Computed values

According to sX-LDA, Pb$_{2}$SnSiAs$_{4}$ (space group I$\bar{4}$) (lattice fixed to that of Pb$_{2}$SnSiP$_{4}$) has a computed lowest direct band-gap energy E$_{dir}$ of 0.593 eV.
At the PET-MAD-S 1.6 (machine-learned potential) level, SrMgZnSb2 (space group Cmc21) (remark: without LO-TO splitting) shows a highest-frequency Γ mode without LO–TO splitting of 252 cm-1.
At the DFT (PBEsol) level, Sr$_{2}$CaCoS$_{6}$ (space group P2$_{1}$/c) (spin-paired calculation) (remark: doubtful) shows a total energy with respect to the ferromagnetically initialised solution of 4.57 meV per Co atom.
At the PET-OMAD-S (machine-learned potential) level, Ga$_{5}$AlN$_{3}$As$_{3}$ (space group P3m1) shows an elastic stiffness constant C$_{44}$ of 38.05 GPa, a Poisson's ratio (Hill) of 0.331, an empirical-model Hv of 5.575 GPa, a longitudinal wave speed c$_{L}$ in a polycrystal of 5.182 km s⁻¹, a polycrystalline transverse sound velocity of 2.605 km s⁻¹ and a Debye temperature from elastic constants of 342.8 K.
According to rev-vdW-DF2, Kr (space group Im$\bar{3}$m) has a computed energy band gap of 7.01 eV. When Kr (solid, Fm-3m) is measured, the band gap is 11.61 eV.
At the SevenNet-l3i5 (machine-learned potential) level, Ag3Pt3NiSn (space group Amm2) shows a minimum optical phonon frequency ω$_{min}$ at the Γ point (imaginary modes negative) of 56.18 cm-1.
At the mBJ level, Cd$_{3}$HgS$_{4}$ (space group Amm2) ((010) biaxial strain, ε = +1.5%) shows a strong-absorption onset (α = 10 μm⁻¹) of 3.053 eV, a reflectivity at 589 nm of 17.83 %, a n(589 nm) of 2.459, an optical constant k at λ = 589 nm of 0.072, a n(193 nm) of 2.133 and an optical constant k at λ = 193 nm of 1.141.
According to PET-OMat-S (machine-learned potential), Ru$_{5}$Au (space group P4/mmm) has an elastic stiffness constant C$_{44}$ of 135.4 GPa, a Poisson's ratio (Hill) of 0.289, a longitudinal wave speed c$_{L}$ in a polycrystal of 5.465 km s⁻¹, a polycrystalline transverse sound velocity of 2.978 km s⁻¹ and a Debye temperature from elastic constants of 405.6 K.